When MoVTe4 (P-6m2) is calculated with r²SCAN+rVV10, the mean atomic volume is 25.9 Å3/atom.
When RuTi2 (#139) is calculated with DFT-PBEsol, the formation energy from the elements is -0.52 eV atom⁻¹.
When Ga2B2AsPSb2 (#5) is calculated with DFT-PBEsol (remark: doubtful: the gap is so narrow that the bands may be inverted), the orientationally averaged effective hole mass (harmonic average) is 0.211 m_0.
We ran DFT (r2SCAN) on ordered MgS0.8Te0.2 (#119) (+1% (001) biaxial strain) and found that its static k value is 6.7.
When SrPdH6 (R-3m) (-2.25% uniaxial strain along [0001]) is calculated with MACE-MPA-0 (machine-learned potential), the E_strained − E_unstrained is 0.676 meV per atom and the uniaxial stress σ (positive in tension) is -0.926 GPa.
When MnCo2Al4 (#166) is calculated with DFT (r2SCAN) (remark: not the ground state), the net magnetic moment μ is 0.49 μB per atom.
We ran DFT-PBEsol on LaCuAl2Ga (#107) and found that its formation energy from the elements is -0.56 eV atom⁻¹.
We ran rVV10 on YFBr2 (#71) and found that its mean atomic volume is 28.4 Å3/atom.
When SnHfO3 (#160) is calculated with WC, the mean atomic volume is 14.3 Å3/atom.
We ran PBEsol+D3(BJ) on CsRb2TeF (#123) and found that its formation energy from the elements is -1.76 eV atom⁻¹.
When MnCo4Ga3 (#166) is calculated with SCAN+rVV10 (remark: doubtful: it includes the strain energy of another functional's geometry), the formation energy from the elements is -0.28 eV atom⁻¹.
We ran DFT (r2SCAN) on GaAl4SbAs4 (Imm2) (at 6 GPa) (remark: without LO-TO splitting) and found that its top zone-centre optical mode is 400 cm-1.
When InSn (#59) is calculated with DFT-PBEsol, the theoretical electronic band gap is 0.00 eV. Experiment gives InSn (phase not stated) a band gap of 0 eV (a metal, no gap).
We ran DFT (r2SCAN) on CrW3Si8 (#21) and found that its average DOS within approximately ±0.4 eV of the Fermi level is 0.277 states/eV per atom and its frequency of the highest optical mode at Γ in the computed cell is 456.5 cm-1.
We ran SevenNet-l3i5 (machine-learned potential) on YPdSn (#189) and found that its formation energy from the elements is -0.95 eV atom⁻¹.
When ordered InAs0.4Sb0.6 (#44) is calculated with DFT (r2SCAN), the lattice parameter a is 4.511 Å, the b lattice parameter is 22.54 Å, the c-axis lattice parameter is 6.373 Å, the ρ is 5.582 g/cm3 and the average nearest-neighbour interatomic distance is 2.709 Å.